Computed values

r2SCAN gives IrSrSi (space group P213, #198) an avg. Bader vol. (Sr) of 19.2 Å3, an avg. Bader vol. (Ir) of 32.8 Å3 and an avg. Bader vol. (Si) of 16.0 Å3. r2SCAN+rVV10 predicts that GeB2F8 (space group C2, #5) has an effective mass of electrons in the layer plane of 1.9 m₀, an electron effective mass m_n* (density of states) of 1.8 m₀, an effective conduction band density of states (300 K) of 6.2e+19 per cm³, a gap to the next-higher conduction band of 1.08 eV, a hole effective mass m_h* of 5.7 m₀ and an in-plane hole mass of 5.7 m₀. r2SCAN predicts that PdSb2O6 (space group P321, #150) has an average QTAIM charge of Pd of 1.14 e, an average QTAIM charge of Sb of 3.06 e and an average QTAIM charge of O of -1.21 e. r2SCAN predicts that ZnPt4Sr2Si3 (space group P-4m2, #115) has a n(Pt 5d) per atom summed over filled states of 9.1, a barycentre of the filled part of the Pt 5d band referenced to the Fermi energy of -3.92 eV, a n(Zn 3d) per atom summed over filled states of 10, a barycentre of the filled part of the Zn 3d band referenced to the Fermi energy of -7.57 eV, a n(Si 3p) per atom summed over filled states of 3.1 and a barycentre of the filled part of the Si 3p band referenced to the Fermi energy of -3.78 eV. r2SCAN predicts that Co4YB4 (space group P42/nmc, #137) has a ρλ along the worst axis of 48.3 ×10⁻¹⁶ Ω m². r2SCAN gives skutterudite Os4SrSb12 a bulk modulus B of 107 GPa. r2SCAN gives Sm3NaGeS7 (space group P63, #173) an average QTAIM charge of Na of 0.82 e, an average QTAIM charge of Sm of 1.98 e, an average QTAIM charge of Ge of 1.44 e and an average QTAIM charge of S of -1.17 e. r2SCAN+rVV10 gives Sr(HSeO3)2 (space group P-1) an effective mass of electrons in the layer plane of 4.6 m₀, an electron effective mass m_n* (density of states) of 8.8 m₀, an effective conduction band density of states (300 K) of 6.6e+20 per cm³, a gap to the next-higher conduction band of 0.00 eV, a hole effective mass m_h* of 3.4 m₀ and an in-plane hole mass of 3.6 m₀. r2SCAN+rVV10 predicts that Y5SnTe5 (space group C2/m) has a C44 of 22.2 GPa, a C55 of 43.3 GPa, a C66 of 22.4 GPa, a C15 of -15.2 GPa, a C25 of 0.5 GPa and a C35 of 15.3 GPa. r2SCAN gives EuIrGe2 (space group Cmcm) a n(Ge 4s) per atom summed over filled states of 1.3, a barycentre of the filled part of the Ge 4s band referenced to the Fermi energy of -9.04 eV, a n(Ge 4p) per atom summed over filled states of 2.7 and a barycentre of the filled part of the Ge 4p band referenced to the Fermi energy of -3.39 eV. r2SCAN+rVV10 predicts that MnSb2Se4 (space group C2/m, #12) has a B/G of 2.25, a longitudinal sound velocity v_L of 2.87 km/s, a transverse elastic wave velocity v_t of 1.52 km/s, an average sound velocity of 1.69 km/s, a Debye temperature of 170 K and a minimum lattice thermal conductivity of 0.37 W/(m K). r2SCAN predicts that the 99Ru Mössbauer effect in RuMnV4 (space group P4/mmm, #123) has a δ_IS (Ru, rel. to Ru metal) of 0.14 mm/s, a quadrupole coupling eQV_zz at the Ru site of -0.23 mm/s, an EFG tensor eigenvalue V_zz for Ru of -2.96 ×10²¹ V/m² and a Ru-site field-gradient asymmetry parameter of 0.00. r2SCAN+rVV10 predicts that C24H28N2O6 (space group P-1, #2) has a ΔE_f of -0.27 eV/atom. r2SCAN predicts that Fe5Nb2TaB2 (space group P4/mbm, #127) has an average QTAIM charge of Ta of 0.89 e, an average QTAIM charge of Nb of 1.25 e, an average QTAIM charge of Fe of -0.38 e and an average QTAIM charge of B of -0.75 e. r2SCAN predicts that ordered BaCu3Ga0.5Al0.5 (space group R-3m, #166) has a CIE L* of 82, a colour parameter a* of 0.00, a CIELAB b* (+ yellow, − blue) of 14 and a metric chroma C*_ab of 14. r2SCAN predicts that BiSn3Rh4La2 (space group P-4m2, #115) has an EFG tensor eigenvalue V_zz for La of 4.25 ×10²¹ V/m², a La-site field-gradient asymmetry parameter of 0.66, a La quadrupolar coupling magnitude of 21.2 MHz, a highest-frequency La NQR line of 4.33 MHz, an EFG tensor eigenvalue V_zz for Bi of -32.7 ×10²¹ V/m² and a Bi-site field-gradient asymmetry parameter of 0.00. r2SCAN+U gives Mn3Nb(PO4)6 (space group R3) a logarithmic volume derivative of the magnetic moment of 0.24 and a bulk modulus −V(∂P/∂V) of 65.9 GPa. r2SCAN+rVV10 gives ordered Rb0.5Na1.5AgBi (space group Pm, #6) an effective hole mass parallel to b of 0.25 m₀, a hole effective mass along [101] of 1.6 m₀ and an effective mass of holes in a direction inclined at 8° to [10−1] of 2.7 m₀. HSE06 gives SnB4O7 (space group Pmn21, #31) a calculated smallest direct band-gap energy E_g,dir of 5.45 eV, a calculated energy gap including spin-orbit interaction of 4.75 eV and a calculated smallest direct gap including spin–orbit coupling (SOC) of 5.41 eV. r2SCAN+rVV10 gives K3Ag2CeCl9 (space group P-3m1) an EFG tensor eigenvalue V_zz for Ag of 0.54 ×10²¹ V/m² and an Ag-site field-gradient asymmetry parameter of 0.00. r2SCAN gives Ni2TiGa (space group P63/mmc) an unscreened Drude ħω_p of 3.34 eV, a smallest principal Drude plasma energy ħω_p of 2.20 eV, an energy of the lowest plasmon mode of 15.27 eV, an interband absorption onset energy of 0.45 eV, a solar energy absorption of an opaque layer of 45 % and a T_lum (film thickness 10 nm) of 23 %. r2SCAN+U predicts that Ba4MnSn3O12 (space group Im-3m) has a shear elastic modulus of 106 GPa, a Young's modulus E of 261 GPa, a Poisson's ratio ν of 0.23, a density of 7.06 g/cm^3, a bulk modulus −V(∂P/∂V) of 160 GPa and a universal anisotropy index (5G_V/G_R + K_V/K_R − 6) of 0.01. r2SCAN gives Co3VHf2 (space group R-3m, #166) a C11 of 358 GPa, a C12 of 98.1 GPa, a C13 of 131 GPa, a C33 of 369 GPa, a C44 of 56.8 GPa and a C14 of -0.9 GPa. r2SCAN+U+rVV10 shifted to the HSE06 gap gives NiKBr3 (space group Pnma, #62) an optical absorption edge at 1 μm⁻¹ (direct transitions only) of 3.60 eV, a calculated energy difference ΔE (absorption onset minus band gap) of 0.17 eV, an optical absorption edge at 10 μm⁻¹ (direct transitions only) of 3.84 eV, a direct contribution to the absorption coefficient at 589 nm of 0.00 per μm and a maximum theoretical PV efficiency for a 0.5-micrometer-thick absorber (direct absorption only) of 1.0 %.